Computed values

Calculations on a surface Zn atom (bonded to 3 O, and to Cl of the adsorbate; 0.2 Å below the adsorbate-free surface's top heavy atom; one of 2 alike) beside reacted BCl3 (split into BCl2 (on O and Zn) and Cl (on Zn)) on bare wurtzite ZnO(10-10) surface (coverage 0.75 per nm²) with HSE06 ΔSCF on r2SCAN+rVV10 geometries (remark: its lab check passed, but had no case like this; its calibration, in a metal, may not carry over; other products may be lower) yield a Zn 2p3/2 core-level binding energy (CLBE, from the surface's pre-adsorption vacuum level, aligned to one measured peak) of 1026.87 eV.